Calculations on CuAgHgSnSe<sub>2</sub>Te<sub>2</sub> (space group C2, monoclinic) (+0.8% biaxial strain in the (010) plane) with r2SCAN yield a longest distance from Sn to its first shell of neighbours of 2.786 Å and a strain normal to the (010) plane of -1.138 %.

Calculations on ZnCdSn2P2As2 (space group C2) (+3% uniaxial strain along [001]) with r2SCAN yield a longest distance from Sn to its first shell of neighbours of 2.618 Å and a mean transverse strain of -0.989 %.

With r2SCAN, we obtain for SnPbGe2 (space group Pmc21) a longest distance from Sn to its first shell of neighbours of 2.671 Å.

With r2SCAN, we obtain for SrCaRh<sub>4</sub>Sn<sub>4</sub> (space group Cmmm, orthorhombic) (+3% uniaxial strain along [001]) a longest distance from Sn to its first shell of neighbours of 2.937 Å and a mean transverse strain of -0.866 %.